Computed values

1. α-quartz SiO₂, Si-site vanadium, charge 0, spin 1/2, about C2 symmetry, nucleus: O with 2 Si at 1.61 to 1.62 Å, 3.55 Å from the atom with the most spin, mean of 2 alike: r2SCAN on HSE06 geometries (remark: in a test radical the isotropic part was over 25% off the all-electron value) ¹⁷O isotropic hyperfine coupling constant -1.08 MHz, uniaxial hyperfine constant b of the oxygen-17 nucleus (A∥ = a + 2b) -0.27 MHz
2. tetragonal SrTiO3 (space group I4/mcm), Al on Ti's site, charge 0, spin 1/2, about C1 symmetry, nucleus: O with 1 Al at 1.91 Å, 1 Ti at 1.91 Å and 3 Sr at 2.74 to 2.78 Å, 2.62 Å from the atom with the most spin: DD-PBE0 on HSE06 geometries (remark: this charge is never the stable one; some of the distortion may be the host's own) ¹⁷O isotropic hyperfine coupling constant -9.99 MHz, uniaxial hyperfine constant b of the oxygen-17 nucleus (A∥ = a + 2b) -12.9 MHz, local spin population from Voronoi analysis 0.076 electrons
3. monoclinic HfZrO₄ (space group Pc, #7), Ge_Hf, polar orthorhombic phase, Hf and Zr in alternate (001) planes, charge +1, spin 1/2, about C1 symmetry, nucleus: O with 2 Hf at 2.01 to 2.24 Å and 1 Zr at 2.15 Å, 2.76 Å from the atom with the most spin: HSE06 ¹⁷O isotropic hyperfine coupling constant -7.90 MHz, uniaxial hyperfine constant b of the oxygen-17 nucleus (A∥ = a + 2b) -7.48 MHz, electric quadrupole interaction constant eQV_zz/h of O-17 1.68 MHz, asymmetry parameter of the electric-field-gradient (EFG) tensor 0.52, local spin population from Voronoi analysis 0.042 electrons, s-orbital spin population in the atom's PAW sphere 0.001 electrons
4. α-Al2O3 (space group R-3c), N on O's site next to N on O's site, charge +2, spin 1, about C1 symmetry, nucleus: O with 4 Al at 1.85 to 2.01 Å, 3.24 Å from the atom with the most spin: HSE06 ¹⁷O isotropic hyperfine coupling constant -5.53 MHz, uniaxial hyperfine constant b of the oxygen-17 nucleus (A∥ = a + 2b) -2.48 MHz, electric quadrupole interaction constant eQV_zz/h of O-17 2.31 MHz, asymmetry parameter of the electric-field-gradient (EFG) tensor 0.40, local spin population from Voronoi analysis 0.026 electrons, s-orbital spin population in the atom's PAW sphere 0.001 electrons
5. baddeleyite-type HfO₂, As_Hf, charge 0, spin 1/2, about C1 symmetry, nucleus: O with 1 As at 1.79 Å and 2 Hf at 2.13 to 2.18 Å, 1.79 Å from the atom with the most spin: r2SCAN on HSE06 geometries (remark: this charge is never the stable one; in a test radical the isotropic part was over 25% off the all-electron value) ¹⁷O isotropic hyperfine coupling constant -30.8 MHz, uniaxial hyperfine constant b of the oxygen-17 nucleus (A∥ = a + 2b) -15.4 MHz
6. monoclinic InGaZnO₄ (space group P2/m, #10), Au_Ga, Ga and Zn ordered in rows, charge +1, spin 1/2, about Cs symmetry, nucleus: O with 2 Ga at 1.90 Å and 1 Zn at 2.02 Å, 2.64 Å from the atom with the most spin, mean of 2 alike: r2SCAN on HSE06 geometries (remark: in a test radical the isotropic part was over 25% off the all-electron value) ¹⁷O isotropic hyperfine coupling constant -3.05 MHz, uniaxial hyperfine constant b of the oxygen-17 nucleus (A∥ = a + 2b) -4.45 MHz
7. rutile TiO2 (space group P42/mnm), Mg on Ti's site, charge -1, spin 1/2, about Cs symmetry, nucleus: O with 3 Ti at 1.93 to 1.99 Å, 2.72 Å from the atom with the most spin, mean of 2 alike: PBEsol on HSE06 geometries (remark: this charge is never the stable one) ¹⁷O isotropic hyperfine coupling constant -5.00 MHz, uniaxial hyperfine constant b of the oxygen-17 nucleus (A∥ = a + 2b) -7.28 MHz, electric quadrupole interaction constant eQV_zz/h of O-17 1.03 MHz, local spin population from Voronoi analysis 0.045 electrons
8. B4 ZnO, Vac_O–Vac_Zn center, charge +1, spin 1/2, about C1 symmetry, nucleus: O with 3 Zn at 1.88 to 1.90 Å, 3.48 Å from the atom with the most spin: PBEsol on HSE06 geometries ¹⁷O isotropic hyperfine coupling constant -2.50 MHz, uniaxial hyperfine constant b of the oxygen-17 nucleus (A∥ = a + 2b) -6.07 MHz, electric quadrupole interaction constant eQV_zz/h of O-17 3.59 MHz, local spin population from Voronoi analysis 0.039 electrons
9. monoclinic ZrO₂ (space group P2₁/c, #14), As_Zr, charge -2, spin 1/2, about C1 symmetry, nucleus: O with 2 Zr at 1.97 to 1.98 Å, 2.61 Å from the atom with the most spin: r2SCAN on HSE06 geometries (remark: this charge is never the stable one; in a test radical the isotropic part was over 25% off the all-electron value) ¹⁷O isotropic hyperfine coupling constant -33.6 MHz, uniaxial hyperfine constant b of the oxygen-17 nucleus (A∥ = a + 2b) -4.41 MHz
10. zircon-type HfSiO₄, Hᵢ–Hᵢ center, charge -1, spin 1/2, about C2 symmetry, nucleus: O with 1 Si at 1.74 Å and 2 Hf at 2.10 to 2.11 Å, 2.1 Å from the atom with the most spin, mean of 2 alike: r2SCAN on HSE06 geometries (remark: this charge is never the stable one; in a test radical the isotropic part was over 25% off the all-electron value) ¹⁷O isotropic hyperfine coupling constant -0.23 MHz, uniaxial hyperfine constant b of the oxygen-17 nucleus (A∥ = a + 2b) -5.52 MHz
11. β-Ga2O3 (space group C2/m), Fe on Ga's site, charge 0, spin 5/2, on the Ga site with 6 O at a mean 2.00 Å, about Cs symmetry, nucleus: O with 2 Ga at 1.83 Å and 1 Fe at 1.96 Å, 1.96 Å from the atom with the most spin: r2SCAN on HSE06 geometries (remark: in a test radical the isotropic part was over 25% off the all-electron value) ¹⁷O isotropic hyperfine coupling constant -18.1 MHz, uniaxial hyperfine constant b of the oxygen-17 nucleus (A∥ = a + 2b) -1.84 MHz
12. beta-Si₃N₄ (space group P6₃/m, #176), O_N–Oᵢ center, charge 0, spin 1/2, on the N site with 3 Si at a mean 1.73 Å, about Cs symmetry, nucleus: O with 1 Si at 1.64 Å, part of the defect and with the most spin: HSE06 ¹⁷O isotropic hyperfine coupling constant -48.1 MHz, uniaxial hyperfine constant b of the oxygen-17 nucleus (A∥ = a + 2b) -106 MHz, electric quadrupole interaction constant eQV_zz/h of O-17 -10.8 MHz, asymmetry parameter of the electric-field-gradient (EFG) tensor 0.55, local spin population from Voronoi analysis 0.652 electrons, s-orbital spin population in the atom's PAW sphere 0.010 electrons